Simulation summary

| Compound | Space group | System | Method | Surface energy [J/m2] |
|---|---|---|---|---|
| Sc3FeC4 | Immm | (010) surface, 10.8 Å film | r2SCAN | 2.43 |
| Pb4SSnTe4 (010) | Cm | 9.1 Å film | PBEsol | 0.31 |